Computed values

A Pb dopant on a Sn site in Pt2Sn3 [R-3c] (1 in 18) was studied in rev-vdW-DF2 (remark: doubtful: it includes the strain energy of another functional's geometry), where its ΔE_sub equals 0.48 eV.
Within HSE06, P substituting for N (next to 2 Sc and 3 Y) in YSc2N3 [Cmcm] (1 in 18) is found to have a calculated widest band gap in the vicinity of the Fermi level of 1.832 eV and a calculated HOMO-LUMO energy gap ΔEHL of 1.832 eV.
Within r2SCAN, RhNi5In3Sn3 [Pmm2] is found to have a lattice parameter a of 4.392 angstrom, a cell length b of 5.231 angstrom and a lattice constant c of 9.106 angstrom.
Within r²SCAN+D3(BJ)+SOC, the neutral Ta vacancy (site 3 of 3) in Ta3V4Sn [P4/mmm] (32-atom cell, from the pure elements) is found to have an E_form of 3.27 eV.
Within r2SCAN, a P dopant on a Se site (3-fold site) in Ti4MnSe8 [R-3m] (1 in 16) is found to have a DOS within ~0.4 eV of EF of 0.426 states/eV per atom, an electron spin polarization in an energy window around EF of -13.30 %, a net μ_spin per cell of 8.201 μ_B and a maximum site-projected spin moment of 4.129 μ_B.
the TiW2 (001) surface [I4/mmm] (19.0 Å film) was studied in WC, where its WF equals 4.14 eV.
The neutral Si vacancy in a sheet of Hf2SiAsTe2 (54-atom cell) was studied in TM (remark: doubtful), where its DOS within ~0.4 eV of EF equals 0.238 states/eV per atom.
Nb substituting for Mo (site 3 of 3) in WMo6 [I4/mmm] (16.7% Nb) was studied in r²SCAN+D3(BJ)+SOC, where its DOS within ~0.4 eV of EF equals 0.489 states/eV per atom.
the Sc2In2S (11-20) surface [R-3m] (5.2 Å film) was studied in PBEsol, where its surface energy equals 1.02 J m⁻².
As substituting for Si (site 2 of 5) in Ge6Si5C [Pm] (1 in 10) was studied in GFN1-xTB (tight binding), where its DOS within ~0.4 eV of EF equals 0.174 states/eV per atom.
A neutral Mo-on-W antisite defect in VWMoRu [F-43m] (32-atom cell, from the pure elements) was studied in PET-MAD-S 1.6 (machine-learned potential), where its E_form equals -0.01 eV.
Within HSE06, a Si dopant on a Ge site in a sheet of TaGeTe4 (1 in 6) (remark: doubtful: the cells may differ in a second way, such as a distortion that only some of them made, so their differences needn't come from the stated change) is found to have a ΔE_sub of -0.25 eV.
Within PBEsol, PdNiCu [I4mm] is found to have a bulk modulus B of 196 GPa.
Within vdW-DF-cx, the D022 VPt3 (100) surface (5.8 Å film) (remark: doubtful: it includes the strain energy of another functional's geometry) is found to have a surface energy of 2.93 J m⁻².
Within HSE06, a neutral Sn-on-Mo antisite defect in MoSn5 [I4/mcm] (24-atom cell, Mo-rich) (remark: doubtful: it includes the strain energy of another functional's geometry) is found to have an E_form of 2.84 eV.
Within PBEsol, La2Fe2CSi2 [C2/m] is found to have an elastic Debye temperature θD of 373.2 K.
A neutral Se vacancy (site 1 of 2) in Ba3SSe2 [C2/c] (36-atom cell) was studied in r2SCAN (remark: doubtful: the moment doesn't fit the electron count, so bands are partly filled on this k-mesh), where its net μ_spin per cell equals 0.906 μ_B and its maximum site-projected spin moment equals 0.023 μ_B.
A neutral Ti-on-Ga antisite defect in Ti3GaC [Cmmm] (30-atom cell, from the pure elements) was studied in HSE06 (remark: doubtful: it includes the strain energy of another functional's geometry), where its E_form equals 1.23 eV.
Within HSE06, the potassium tetrafluorozincate (100) surface [I4/mmm] (10.2 Å film) is found to have an ionization potential (IP) of 7.24 eV.
Within r2SCAN, a Ru dopant on a Ni site (site 1 of 2) in trilayer nickelate La438 (1 in 6) is found to have a DOS within ~0.4 eV of EF of 0.185 states/eV per atom, an electron spin polarization in an energy window around EF of -54.25 %, a net μ_spin per cell of 6.443 μ_B and a maximum site-projected spin moment of 1.153 μ_B.
Within PBEsol, the Nb3TiC2Ge2 (11-20) surface [P3m1] (7.9 Å film) is found to have a DOS within ~0.2 eV of EF of 0.578 states/eV per atom.
A neutral Pb vacancy (3-fold site) in PbZnS2 [P3m1] (32-atom cell) was studied in LDA (remark: doubtful: the moment doesn't fit the electron count, so bands are partly filled on this k-mesh), where its net μ_spin per cell equals 1.671 μ_B and its maximum site-projected spin moment equals 0.273 μ_B.
Mg3TiNi4 [P4/mmm] was studied in r²SCAN-L, where its DOS within ~0.4 eV of EF equals 0.616 states/eV per atom.
Within r²SCAN-L, a P dopant on a S site (next to 3 Hf) in HfTaS2Se2 [P3m1] (1 in 8) (remark: doubtful: it includes the strain energy of another functional's geometry) is found to have a ΔE_sub of 2.25 eV.
Within MS0, the ThAu2Si2 (100) surface [I4/mmm] (4.3 Å film) is found to have a DOS within ~0.2 eV of EF of 0.448 states/eV per atom.
the MgYAlGe2 (11-20) surface [P3m1] (8.5 Å film) was studied in PBEsol, where its surface energy equals 1.08 J m⁻².
A Mo dopant on a W site in Sc2WRh9 [P4/mmm] (1 in 4) was studied in LDA (remark: doubtful: it includes the strain energy of another functional's geometry), where its ΔE_sub equals 0.15 eV.
the SrNiAs2 (100) surface [Cmcm] (8.7 Å film) was studied in vdW-DF, where its DOS within ~0.2 eV of EF equals 0.499 states/eV per atom.
A Tl dopant on a Hg site in Cu2HgGeSe2Te2 [C2] (1 in 4) was studied in SOGGA (remark: doubtful: it includes the strain energy of another functional's geometry), where its ΔE_sub equals 0.41 eV.
A sheet of Hf2ZrS4Se2 [Cm] (2 layers) was studied in HSE06+D3 (remark: doubtful), where its electron effective mass equals 0.42 m_e.
Within WC, the RbLi2F3 (100) surface [I4/mmm] (9.6 Å film) is found to have an ionization potential (IP) of 6.77 eV.
The (10-10) surface of PdF3 [P321] (15.6 Å film) was studied in r2SCAN, where its DOS within ~0.2 eV of EF equals 0.425 states/eV per atom.